Calculated properties

Formula  Symmetry  Case  Method  Remark  Result
CuPtO2  Pmna, No. 53  -  r2SCAN+U  -  shear modulus 45 GPa; Young's modulus 125 GPa
NaCaNi2H6  Fm-3m, No. 225  -  r2SCAN  -  formation energy -0.4 eV/atom
HgIn  I41md  -  r2SCAN  -  formation energy 0.0 eV/atom
PtPb  P63/mmc  -  r2SCAN  -  net magnetic moment 0.0 μB/atom
NbNOF6  P-1, No. 2  -  r2SCAN+rVV10  -  volume 13 Å³/atom
Ca3P2F4  Pmm2  -  r2SCAN  -  shear modulus 34 GPa; Young's modulus 88 GPa
BPH4  Pmma, No. 51  (201) face  r2SCAN+rVV10  -  surface energy 0.1 J/m2
Ag2HgO2  P2_1/c, No. 14  (001) face  r2SCAN+rVV10  -  surface energy 0.8 J/m2
MnTi2O5  Cmcm, No. 63  -  r2SCAN+U  -  formation energy -3.0 eV/atom
Bi6PoTe2  P-3m1, No. 164  -  HSE06, intrinsic part, bands filled at 300 K  -  spin Hall conductivity in HSE06 70 ħ/e S/cm; spin Hall conductivity in HSE06 with the spin along its own flow 273 ħ/e S/cm
K2Te3  Pnma, No. 62  -  an independent-particle absorption spectrum (r2SCAN+rVV10, shifted to HSE06's gap)  -  calculated height of the onset of absorption above the band gap 0.54 eV; birefringence at 589 nm 3.724; refractive index at 589 nm 4.20
Mg2PdSb  F-43m, No. 216  -  r2SCAN  -  formation energy -0.2 eV/atom
Mg2ZnO3  P-3m1, No. 164  -  r2SCAN  -  formation energy -2.5 eV/atom
Ni6PtO8  Fm-3m, No. 225  -  r2SCAN+U  -  density 7.51 g/cm³; energy above competing phases 14 meV/atom
MgNbB4  P6/mmm, No. 191  -  PBEsol with the coupling to phonons  -  Sommerfeld coefficient γ 7.08 mJ/(mol K²)
Al3SiCN3  Pmn2_1, No. 31  -  r2SCAN  -  net magnetic moment 0.0 μB/atom
Hf3O2S4  C2/m, No. 12  -  r2SCAN+rVV10  -  net magnetic moment 0.0 μB/atom
Y3Au3Sb4  I-43d  temperature: 300, bands: hse06, carriers: electrons, doping: 19  strained cells' stresses (r2SCAN)  -  longitudinal modulus, as AMSET was given it 141 GPa
CdAl4As4S  R3m, No. 160  -  Boltzmann equation in r2SCAN  -  share of the lattice thermal conductivity that is tunnelling between modes at 300 K by the Boltzmann equation in r2SCAN 0.48 %; ratio of the best direction's lattice thermal conductivity to the worst's at 300 K by the Boltzmann equation in r2SCAN 2.99; lattice thermal conductivity in its worst direction at 300 K by the Boltzmann equation in r2SCAN 8.47 W/(m K); mean width of the phonons, as a share of their frequency, at 300 K by the Boltzmann equation in r2SCAN 0.55 %; mean lattice thermal conductivity in r2SCAN at 300 K 19.7 W/(m K)
Ca2Ta2O6F  Fd-3m, No. 227  (211) face  r2SCAN+rVV10  perhaps lowered by a distortion  surface energy 1.2 J/m2
Rb2Sn2O3  I213  carriers: holes  a model fitted to full electron-phonon transport (PBEsol, on bands fitted to HSE06's)  -  best power factor with holes, as a mean over directions, by a model fitted to full matrix elements 3.2 μW/(cm K²)
BiCuSn3Se5  P3m1, No. 156  -  HSE06  with spin-orbit coupling  energy above competing phases 47 meV/atom
TiNbN  P4/mmm, No. 123  -  PBEsol  -  bulk modulus 215 GPa
ZnSb2O6  P4_2/mnm, No. 136  temperature: 300  Boltzmann equation in PET-MAD, on a structure that the potential relaxed and DFT didn't  -  mean lattice thermal conductivity at 300 K by the Boltzmann equation in a learned potential 17.97 W/(m K); lattice thermal conductivity in its best direction at 300 K by the Boltzmann equation in a learned potential 18.02 W/(m K); lattice thermal conductivity in its worst direction at 300 K by the Boltzmann equation in a learned potential 17.86 W/(m K); ratio of the best direction's lattice thermal conductivity to the worst's at 300 K by the Boltzmann equation in a learned potential 1.01; mean lattice thermal conductivity with one isotope of each element at 300 K by the Boltzmann equation in a learned potential 18.32 W/(m K); mean width of the phonons, as a share of their frequency, at 300 K by the Boltzmann equation in a learned potential 1.08 %
BeGeP2  Pmma  -  Boltzmann equation in r2SCAN  -  share of the lattice thermal conductivity that is tunnelling between modes at 300 K by the Boltzmann equation in r2SCAN 0.12 %; mean width of the phonons, as a share of their frequency, at 300 K by the Boltzmann equation in r2SCAN 0.33 %
NaIrSe2  P-3m1, No. 164  -  r2SCAN+rVV10  -  shear modulus 39 GPa; Young's modulus 98 GPa
Na2Cd3Si3O10  C2/c, No. 15  -  HSE06 with spin-orbit coupling where it matters  -  mean electron effective mass 0.43 m_e
HfBeGe  P6_3/mmc, No. 194  -  r2SCAN  -  phonon-limited resistivity at 300 K along the best direction in r2SCAN 14.72 μΩ cm; ratio of the highest to the lowest resistivity by direction in r2SCAN 1.05; phonon-limited resistivity at 77 K by Ziman's formula in r2SCAN 2.00 μΩ cm; rise of the phonon-limited resistivity with temperature at 300 K in r2SCAN 0.400 % per K; Drude lifetime of the electrons at 300 K 47.1 fs; plasma energy in r2SCAN 2.64 eV
Er7Ga2Si6  Immm, No. 71  -  r2SCAN+rVV10  -  formation energy -0.9 eV/atom
LaGaN2  Pna2_1, No. 33  -  at 0 K, r2SCAN  -  largest clamped Pockels coefficient r 8.62 pm/V; largest clamped n³r over the permittivity along the field 6.40 pm/V; clamped n³r in the best direction 141.8 pm/V
Y4Sb3Te5  Pmm2, No. 25  -  Ziman's formula (on r2SCAN's electron-phonon coupling, with PBEsol's spin-orbit correction)  -  rise of the phonon-limited resistivity with temperature at 300 K in r2SCAN, with any correction for spin-orbit coupling 0.349 % per K
ErPd2In  Fm-3m  -  r2SCAN+rVV10  4f levels left out  calculated band gap 0.0 eV